Compound	Symmetry	Case	Method	Remark	Result
MnCr2S4	I41/amd	neutral Cr-on-Mn antisite, 28-atom cell	HSE	doubtful	total magnetic moment per cell 43 μB
orthorhombic intermetallic TiRuIrAl	Cmm2, No. 35	neutral iridium-on-titanium antisite defect (Ir(Ti)), under +3.6% of biaxial strain in the (110) plane, 32-atom cell	GGA-PBEsol	doubtful	total magnetic moment per cell 0.366 μB; max. atomic spin moment ms 0.088 μB
rhombohedral ordered Sc0.5Al0.5N	R-3m, No. 166	neutral aluminum vacancy (V(Al)), 28-atom cell	mBJ	-	total magnetic moment per cell 2.966 μB; max. atomic spin moment ms 0.366 μB
ZrO2	P42/nmc	Ta substituting for Zr, 25% Ta	GGA-PBEsol	doubtful: the moment doesn't fit the electron count, so bands are partly filled on this k-mesh	total magnetic moment per cell 0.889 μB; max. atomic spin moment ms 0.551 μB
1T-HfS2	-	arsenic substituting for sulfur (As(S)), under -1% of biaxial strain in the (0001) plane, 1 in 18	PBE+D3(BJ)	doubtful	total magnetic moment per cell 0.331 μB; max. atomic spin moment ms 0.071 μB
willemite-II N4Si3	I-43d, No. 220	neutral silicon vacancy (V(Si)), 28-atom cell	PBEsol+D3(BJ)	-	total magnetic moment per cell 4 μB; max. atomic spin moment ms 0.542 μB
ZrS3	P21/m	N substituting for S (site 3 of 3), under +2% of biaxial strain in the (001) plane, 1 in 24	DFT-LDA	-	total magnetic moment per cell 1 μB; max. atomic spin moment ms 0.366 μB
monoclinic InAl2N3 (indium aluminum nitride)	Cm, No. 8	neutral indium vacancy (V(In)) (site 1 of 2), 36-atom cell	revTPSS	-	total magnetic moment per cell 3 μB; max. atomic spin moment ms 0.463 μB
In5P2As3	Cm	neutral As vacancy (site 2 of 3), 30-atom cell	SCAN	doubtful: the moment doesn't fit the electron count, so bands are partly filled on this k-mesh	total magnetic moment per cell 0.875 μB; max. atomic spin moment ms 0.086 μB
SiGe11	P3m1	In substituting for Si, 1 in 4	r2SCAN+rVV10	doubtful	total magnetic moment per cell 0.353 μB; max. atomic spin moment ms 0.022 μB
tetragonal BrCl2Na3	I4/mmm, No. 139	neutral chlorine vacancy (V(Cl)), 30-atom cell	rSCAN	-	total magnetic moment per cell 1 μB; max. atomic spin moment ms 0.016 μB
diamond cubic Si	-	neutral lattice vacancy (V(Si)), 54-atom cell	r²SCAN	doubtful	total magnetic moment per cell 0.249 μB; max. atomic spin moment ms 0.018 μB
orthorhombic LiN3Si2	Cmc21, No. 36	neutral silicon vacancy (V(Si)), 36-atom cell	r2SCAN+D4	-	total magnetic moment per cell 4 μB; max. atomic spin moment ms 1.062 μB
ZB AsIn	-	germanium substituting for arsenic (Ge(As)), 1 in 16	DFT-LDA	doubtful	total magnetic moment per cell 0.000 μB; max. atomic spin moment ms 0.000 μB
hexagonal Sr6GaN5 (strontium gallium nitride)	P63/mcm, No. 193	neutral strontium vacancy (V(Sr)), 24-atom cell	r²SCAN	-	total magnetic moment per cell 2 μB; max. atomic spin moment ms 0.712 μB
monoclinic ordered Ge0.5Si2.5N4	Pm, No. 6	neutral nitrogen vacancy (V(N)) (site 1 of 8), 28-atom cell	PBE+D3(BJ)	-	total magnetic moment per cell 1 μB; max. atomic spin moment ms 0.535 μB
tetragonal ordered Sn0.125Si0.875	I-42m, No. 121	cobalt substituting for silicon (Co(Si)) (site 1 of 3), 1 in 28	mBJ	-	total magnetic moment per cell 1 μB; max. atomic spin moment ms 1.068 μB
hexagonal AsBBa3O3	P63/mmc, No. 194	neutral copper at an interstitial site (Cu(i)), 32-atom cell	PBE+D3(BJ)	doubtful	total magnetic moment per cell 0.200 μB; max. atomic spin moment ms 0.101 μB
monoclinic YLuTa2O8 (yttrium lutetium tantalum oxide)	P2, No. 3	neutral lithium at an interstitial site (Li(i)), 24-atom cell	GGA-PBE	-	total magnetic moment per cell 1 μB; max. atomic spin moment ms 0.364 μB
trigonal MoSe2Te2W	P3m1, No. 156	neutral molybdenum vacancy (V(Mo)), 24-atom cell	GGA-PBE	-	total magnetic moment per cell 0.000 μB; max. atomic spin moment ms 0.000 μB
MgB2SnO6	R-3	Si substituting for B, 25% Si	revTPSS	doubtful	total magnetic moment per cell 0.440 μB; max. atomic spin moment ms 0.177 μB
zinc-blende CGe	F-43m, No. 216	arsenic substituting for carbon (As(C)), 1 in 16	r2SCAN+D3(BJ)	doubtful	total magnetic moment per cell 0.332 μB; max. atomic spin moment ms 0.007 μB
monoclinic H2KN	P21/m, No. 11	neutral hydrogen vacancy (V(H)), 32-atom cell	GGA-PBEsol	-	total magnetic moment per cell 1 μB; max. atomic spin moment ms 0.850 μB
monoclinic BaSrTi2O6 (barium strontium titanium oxide)	Cm, No. 8	phosphorus substituting for oxygen (P(O)) (site 3 of 4), 16.7% P	GGA-PBEsol	doubtful: the moment doesn't fit the electron count, so bands are partly filled on this k-mesh	total magnetic moment per cell 0.875 μB; max. atomic spin moment ms 0.293 μB